Simulation summary

At the PBE+D3(BJ) level, monoclinic HfTaPtSe<sub>6</sub> (space group Cm) shows an avg. interlayer spacing of 5.985 angstrom. According to PBE+D3(BJ), monoclinic Hf<sub>2</sub>VSe<sub>6</sub> (space group C2/m) has an avg. interlayer spacing of 5.996 angstrom. According to PBE+D3(BJ), monoclinic InS (indium monosulfide) (space group C2/m) has an avg. interlayer spacing of 3.962 angstrom. At the r2SCAN+D3(BJ) level, HfTiSe2Te2 (space group Pm) shows an avg. interlayer spacing of 6.445 angstrom. At the PBE+D3(BJ) level, monoclinic ZrSnS<sub>2</sub>Se<sub>2</sub> (space group Pm) shows an avg. interlayer spacing of 5.903 angstrom. According to r2SCAN+D3(BJ), monoclinic InGa<sub>5</sub>Te<sub>6</sub> (space group Cm) has an avg. interlayer spacing of 8.549 angstrom. At the rev-vdW-DF2 level, monoclinic Sn<sub>2</sub>Ge<sub>2</sub>SeTe<sub>3</sub> (space group Pm) shows an avg. interlayer spacing of 11.92 angstrom. At the r2SCAN+D3(BJ) level, monoclinic ordered WS<sub>1.5</sub>Se<sub>0.5</sub> (space group Pm) shows an avg. interlayer spacing of 6.304 angstrom. According to rev-vdW-DF2, Mo2S3Se (space group Cm) has an avg. interlayer spacing of 6.242 angstrom. According to PBE+D3(BJ), Sb2SSeTe (space group P21/m) has an avg. interlayer spacing of 9.704 angstrom. At the rev-vdW-DF2 level, monoclinic Ge<sub>2</sub>BiSb<sub>3</sub>Te<sub>8</sub> (space group Pm) shows an avg. interlayer spacing of 13.78 angstrom. According to PBE+D3(BJ), monoclinic YBr<sub>3</sub> (yttrium(III) bromide) (space group C2/m) has an avg. interlayer spacing of 6.371 angstrom.